At the r²SCAN molecular dynamics level, one impact of a neutral 25 eV Cl atom on substrate-free single-layer h-BN (incidence angle 0°, b = 0.71 Å from the top B and b = 0.73 Å from the top N, T<sub>slab</sub> = 0 K, depth below the uppermost host atom, negative above) (remark: one trajectory, not a mean) shows an instantaneous slab kinetic energy (t = 52.8 fs) of 8.03 eV, an instantaneous slab kinetic energy (t = 93.8 fs) of 11.26 eV, an instantaneous slab kinetic energy (t = 129.8 fs) of 9.72 eV, an instantaneous slab kinetic energy (t = 161 fs) of 12.60 eV, an instantaneous slab kinetic energy (t = 241.3 fs) of 10.89 eV and an instantaneous slab kinetic energy (t = 283.2 fs) of 10.06 eV.
According to r²SCAN-D4/SMD//B3LYP-D4, the cleavage of the Zn–S bond by H<sub>3</sub>PO<sub>4</sub> in water for the Zn(OH)(H<sub>2</sub>O)<sub>2</sub>-SH cluster model of ZnS (3 additional explicit waters, etchant concentration 1 mol L⁻¹, via initial coordination of the entering ligand to the metal, not the lowest route located) (remark: this method missed its lab check; the metal has fewer neighbors than in many solids, so may react far more easily than its film; the metal may hold too few waters; ωB97M-V's barriers on metals are below measured ones) has a Δ‡G at 25 °C (greatest increase from the reactants or any preceding local minimum) of 54.6 kJ mol⁻¹.
According to RPBE//r²SCAN+rVV10, the reaction Sc(SCH3)* + 2 F* → Sc vacancy + ScF2(SCH3)(g) at a top Sc atom (originally bonded to 5 F) on five-coordinate site of ScF<sub>3</sub>(100) (surface unit cell of 1.62 nm²) (remark: not checked against measurements; includes a rearrangement of the surface; the vacancy's form may be peculiar to r2SCAN+rVV10) has a desorption energy of the volatile etch product of 4.60 eV.
At the binary-encounter-Bethe (BEB) theory on G0W0 levels//ωB97X-D3(BJ) level, gaseous InH(OH2) (name: aquahydridoindium) (remark: not checked against measurements) shows a total electron ionization cross section at 50 eV of 7.71 Å², a total electron ionization cross section at 70 eV of 8.02 Å², a total electron ionization cross section at 100 eV of 7.80 Å², a total electron ionization cross section at 200 eV of 6.37 Å², a total electron ionization cross section at 500 eV of 3.92 Å² and a total electron ionization cross section at 1000 eV of 2.44 Å².
According to optB88-vdW//rev-vdW-DF2, SiH<sub>4</sub>* → SiH<sub>3</sub>* + H* on the Si-terminated tetragonal MoSi<sub>2</sub>(112) surface with 2.4 (CH<sub>3</sub>)<sub>3</sub>CN/nm² preadsorbed (1.65 nm² surface supercell) (remark: the same calculation in rev-vdW-DF2 missed its lab check on clean surfaces' barriers; the clean surface's cell may differ in width) has a ΔE<sub>TS</sub> relative to the clean surface (gas-phase reference for both) of 0.48 eV.
At the r²SCAN ΔSCF on r²SCAN+rVV10 geometries level, an O atom (in C3H8O2V; bonded to C and V; accepting an H bond from O) of the adsorbed product of the step O-VO(OiPr)2* → O-VHO(OiPr)* + Me2C=O (earlier: VO(OiPr)3 binds at O-H and loses OiPr as iPrOH) on (101)-oriented α-cristobalite SiO<sub>2</sub> with a single-silanol surface concentration of 4.9 × 10¹⁴ cm⁻² (at a coverage of 0.61/nm²) (remark: its lab check passed, but had no case like this; the product may have lower forms) shows an E<sub>B</sub>(O 1s) (adsorbate-free surface E<sub>vac</sub> = 0, calibrated to one experimental line) of 537.73 eV, an E<sub>B</sub>(O 1s) − E<sub>B</sub>(substrate O 1s) of -0.24 eV, an initial-state contribution to the substrate-referenced oxygen 1s binding-energy shift of 0.80 eV and an O 1s XPS shift due to final-state effects, measured from the substrate's own peak of -1.04 eV.
According to HSE06, vacant O site near the boundary between non-crystalline ZrO<sub>2</sub> and non-crystalline Al<sub>2</sub>O<sub>3</sub> (in the amorphous Al<sub>2</sub>O<sub>3</sub>, 0.1 Å away from interface 1) (remark: one site in one model; a metastable level; this method missed its lab check) has a (+1/0) charge transition level above the a-ZrO<sub>2</sub> VBM of 3.48 eV.
According to HSE06, the Rh_Pt–V_Se complex in free-standing monolayer 1T-PtSe<sub>2</sub> (remark: such sites, shapes and spins missed their lab check) has a net spin magnetic moment (q = +1) of 0.0 μB, a nearest-neighbor distance of the Rh atom (to Se) in the +1 charge state of 2.39 Å, a Bader charge of Rh for the defect in charge state +1 of 0.24 e, a net spin magnetic moment (q = 0) of 1 μB, a nearest-neighbor distance of the Rh atom (to Se) in the 0 charge state of 2.39 Å and a Bader charge of Rh for the defect in charge state 0 of 0.27 e.